Compound & Space group & Method & Density of states within about 0.2 eV of the Fermi level [states/eV per atom] & Mean Fermi velocity [10⁵ m/s] \\
\hline
tetragonal AgAs$_{2}$ & I4/mmm & PBEsol & 0.321 & 10.14 \\